DFT results

We ran r²SCAN and r²SCAN+rVV10 on In2Te5(I) and found that its ε_s is 34.5.
We ran r²SCAN and r²SCAN+rVV10 on monoclinic GaTe and found that its ε_s is 10.7. Experimentally, it has a static permittivity of 10.6 (in the basal plane).